When tetragonal W2SnP [P4mm] is calculated with SOGGA11, the density of electronic states g(E) within roughly 0.2 eV on either side of the Fermi level is 0.571 states/eV per atom and the avg. Fermi velocity vF is 3.676 10⁵ m/s.

When tetragonal TaNi2Si2 [I4/mmm] is calculated with LDA, the density of electronic states g(E) within roughly 0.2 eV on either side of the Fermi level is 0.466 states/eV per atom.

When trigonal Sr3N2 (strontium nitride) [P-3m1] is calculated with PBEsol, the density of electronic states g(E) within roughly 0.2 eV on either side of the Fermi level is 0.854 states/eV per atom.

We ran LDA on W2MoPt [P4/mmm] and found that its density of electronic states g(E) within roughly 0.2 eV on either side of the Fermi level is 0.751 states/eV per atom and its avg. Fermi velocity vF is 6.489 10⁵ m/s.